As in place of one Ti atom 4.6 Å below the Si/Ti-terminated C54-TiSi2(131) surface, axes a < b < c
functional: rev-vdW-DF2
signed vertical distance of As above the clean slab's top atoms: -4.39 angstrom
displacement Δr of As from its nominal lattice site: 0.55 angstrom
shortest d(As–Si): 2.39 angstrom
shortest d(As–Ti): 2.90 angstrom
Bader charge on As: -0.56 e
largest atomic displacement in the host lattice: 0.32 angstrom

a-In–Ga–Zn–O with cation ratio In:Ga:Zn = 1:1:4, Zn atom (bonded to 4 O; 2.63 Å from the defect) at interstitial H (charge -1; as H on metal; nearest metals Zn at 1.6 Å, Zn at 1.9 Å, Zn at 2.6 Å, Zn at 2.8 Å and Zn at 2.9 Å)
functional: LAK on r2SCAN geometries
remark: such values missed their lab check; a learned potential made the glass; usually not the lowest form at this charge; includes a lasting rearrangement of the glass; the sign means little, as η is near 1
C_Q (e²qQ/h) of ⁶⁷Zn: 20.1 MHz

dissociation of gaseous SiCl$_2$(OSiH$_3$)⁻ into SiCl$_2$⁻ and SiH$_3$O
functional: ωB97M-V//ωB97X-D3(BJ)
remark: not checked against measurements
reaction energy for dissociation at 0 K: 5.33 eV

4H-carborundum, missing C atom next to a substitutional P impurity at the C site (VC–PC), 4H polytype, charge +2, spin 1/2, on the quasi-cubic site of C and the quasi-cubic site of C, about C1 symmetry, nucleus: Si with 3 C at 1.84 to 1.88 Å, 3.23 Å from the atom with the most spin
functional: r2SCAN on HSE06 geometries
remark: the isotropic part lacks core polarization
²⁹Si isotropic hyperfine coupling constant: -111 MHz
anisotropic ²⁹Si hyperfine constant b (A∥ = a + 2b): -19.9 MHz

a-In–Ga–Zn–O with cation ratio In:Ga:Zn = 3:1:2, Ga atom (bonded to 4 O at 1.84 to 1.88 Å) (the higher in coupling of 2 such), undefected host, quenched structure no. 4
functional: r2SCAN with semicore states
remark: such values missed their lab check; a learned potential made the glass
⁷¹Ga C_Q: 11.1 MHz

Ir(111) (clean surface), surface Ir atom (bonded to 9 Ir, and to O of the adsorbate; 0.1 Å above the adsorbate-free surface's top heavy atom; one of 2 alike) beside the adsorbed product of the step MoO2Cl2 → MoO2Cl* + Cl*, surface coverage 0.98 nm⁻²
functional: RPBE ΔSCF on r2SCAN+rVV10 geometries
remark: its lab check passed, but had no case like this; the product may have lower forms
binding energy E$_b$ of the iridium 4f7/2 level with respect to the Fermi energy after calibration to one experimental line: 60.67 eV
iridium 4f7/2 core-electron binding energy shift (ΔCEBE) from the same level in the substrate: -0.14 eV

gaseous In(OiPr)3, name: triisopropoxoindium
functional: ωB97M-V//ωB97X-D3(BJ)
remark: not checked against measurements
VIE: 9.43 eV
adiabatic ionization energy: 8.54 eV
EA_adiab: 1.41 eV
vertical photodetachment energy of the anion: 2.49 eV

Cl occupying the oxygen site in amorphous 3:1:1 In-Ga-Zn oxide, O site with Ga–O = 1.83 Å and In–O = 2.07, 2.20 Å before defect formation, E$_F$ = E$_{CBM}$, chemical potentials from ½Cl$_2$ and ½O$_2$
functional: HISS
remark: a learned potential made the glass; not checked against measurements; one site in one model; includes a lasting rearrangement of the glass
energy of formation for charge state -1: 3.25 eV

gas-phase ion-pair formation e⁻ + MoCl2(PMe3) → MoCl2⁻ + PMe3⁺ + e⁻
functional: B2GP-PLYP-D3(BJ)//ωB97X-D3(BJ)
remark: not checked against measurements
E$_{th}$ (thermochemical, 0 K): 7.25 eV

reaction SiH$_2$F(a) → SiHF(a) + H(a) on RhSi(011) in the MnP structure with Si termination (axes b < a < c)
functional: harmonic transition-state theory on RPBE//rev-vdW-DF2
remark: the saddle is mainly another motion than the bond's breaking
200 °C forward rate constant, log10(k/s⁻¹): 11.4
300 °C forward rate constant, log10(k/s⁻¹): 11.7
400 °C forward rate constant, log10(k/s⁻¹): 11.9
log10 of the site-normalized backward rate constant in s⁻¹ at unit coverages, 300 °C: 9.9

sigma-9 (221)[1$\bar{1}$0] symmetric tilt grain boundary in bcc Mo containing Zr, one segregated atom for every 0.89 nm² of boundary
functional: DFT-r2SCAN
remark: not checked against measurements
solute segregation energy at the fracture surface, lowest-energy site of both surfaces, relative to a substitutional site in bulk Mo (negative means attraction to the surface): -1.26 eV

Mn at the Σ11 (332)[1-10] symmetric tilt grain boundary in fcc Cu, substituting for Cu, 3.34 solute atoms per nm²
functional: DFT-r2SCAN
closest Mn-Mn approach: 2.53 angstrom
minimum Mn–Cu separation: 2.58 angstrom
q$_{Bader}$(Mn solute): 0.58 e
solute-induced expansion normal to the boundary (relative to the clean boundary): 0.06 angstrom
local magnetic moment on the Mn solute: 3.96 μ_B

gas-phase reaction SnMe → Sn + Me
functional: PBE0-D3(BJ)
remark: spin-orbit coupling is treated only roughly
reaction enthalpy for bond cleavage at 298 K: 206.7 kJ mol⁻¹
entropy change of the reaction at 298 K and 1 bar: 99 J/(mol K)

rock-salt magnesium monoxide, missing Mg atom next to a substitutional Li impurity at the Mg site (VMg–LiMg), ground-state configuration in each charge state
functional: DFT-HSE06
remark: the pair may not be bound; not checked against measurements
Ω$_{rel}$ for q = -2 with E$_F$ at the valence-band maximum: 4.8 Å³
V$_{rel}$ (q = -2, E$_F$ = CBM): -15.8 Å³

the gas-phase dissociation SnMe3(SiH3) → SnMe3 + SiH3
functional: B2GP-PLYP-D3(BJ)//ωB97X-D3(BJ)
remark: not checked against measurements
bond strength (BDE, 0 K): 2.88 eV

Si(100)-(2×1):H,OH in which every dimer carries one OH and one H and every OH sits on the same side of the row, etch step (*Si)2(*SiH)Si(OH) + H2O(g) → (*Si)2Si(OH)2 + *SiH2 (H2O breaking the Si-Si dimer bond), 1.18 nm² supercell
functional: r2SCAN+rVV10
remark: not checked against measurements
adsorption energy of the unreacted molecule (negative = exothermic): -0.66 eV
reaction energy from the separated reactants to the product: -1.04 eV